First-principles data

We ran HISS on interstitial O near the interface of orthorhombic Hf0.5Zr0.5O2(100) on amorphous SiO2 (1.0 Å into the amorphous SiO2 from interface 2, bonded to 1 O at charge +2, bonded to 1 Hf + 1 Si at charge -2) (remark: one site in one model; includes a wider rearrangement of the stack; the defect moves or rebonds away from this site; its depth differs with its charge; the same calculation in HSE06 missed its lab check) and found that its U_eff (q = +1) is 0.40 eV, its U_eff (q = 0) is -0.31 eV and its U_eff (q = -1) is -1.09 eV.
We ran TASK on C interstitial near the interface of SiO2 on the (0001) and (000-1) faces of 4H-SiC, model 3 (d = 0.6 Å into a-SiO2 from interface 2, 4H-SiC C face (000-1) against SiO2, charge +2 bonded to 1 C + 1 O, charge -2 bonded to 1 C + 1 H + 1 O + 1 Si) (remark: one site in one model; includes a wider rearrangement of the stack; the defect moves or rebonds away from this site; a charge may be bound only by the small cell; the same calculation in HSE06 missed its lab check) and found that its U_eff (q = -1) is -0.80 eV.